DFT results

r2SCAN+rVV10 predicts that the etch step *AsH2 + *AsH → *As + AsH3(g) (AsH3 forming from AsH2 and a neighbouring AsH; once the site has reacted with 3 HBr) on bare GaAs(110) (1.35 nm² cell) (remark: charges from the smooth valence density) has a transition-state Bader charge q of the reacting gallium atom of 0.76 e and a transition-state Bader charge q of the reacting hydrogen atom of 0.05 e.

r2SCAN+rVV10 predicts that the reaction GeH4(g) → GeH3* + H* (dissociative adsorption; GeH3 goes to the N atom and H to the Ga atom) at two top atoms that face each other across a trough (bare Ga and bare N) on GaN(10-10) surface without adsorbates (1.32 nm² cell) has a transition-state Bader charge of the reacting Ga atom of 1.56 e, a transition-state Bader charge of the reacting N atom of -1.58 e, a transition-state Bader charge of the reacting Ge atom of 1.47 e and a transition-state Bader charge of the reacting H atom of -0.43 e.